Computed values

Task: estimate the optB86b-vdW result for In1 Lu1 S2 (R-3m).
Answer: enthalpy of formation -1.46 eV atom⁻¹

Experimentally, InCl (P213) has a formation enthalpy of -186.3 kJ/mol (298 K).
Q: What does r²SCAN+rVV10 give for β-indium monochloride (Cmcm)?
A: The enthalpy of formation is -0.94 eV atom⁻¹.

Task: estimate the r²SCAN+rVV10 result for Au2 Ba1 Bi2 (P4/nmm).
Answer: enthalpy of formation -0.56 eV atom⁻¹

Task: estimate the PBEsol result for K2Ir4BP3 (P4mm).
Answer: enthalpy of formation -0.51 eV atom⁻¹